low-density a-InGaZnO₄ (ρ = 5.24 g/cm³), O atom (bonded to 1 In, 1 Ga and 1 Zn; to 1 In, 1 Ga and 2 Zn without the defect; 1.85 Å from the defect) at an O vacancy (charge +2; the missing O was bonded to 1 In and 3 Zn; nearest metals In at 2.2 Å, Zn at 2.3 Å, Zn at 2.4 Å, Zn at 2.5 Å and Ga at 3.6 Å) by r²SCAN (remark: not checked against measurements; a learned potential made the glass; includes a lasting rearrangement of the glass; without the cell's charged background, about 0.2 eV higher per unit of positive charge; with the core hole its sign may differ) -> ΔEB(O 1s, initial state) with respect to the pristine-film O average 0.46 eV, initial-state ΔBE(O 1s) vs. the same atom without the defect 0.32 eV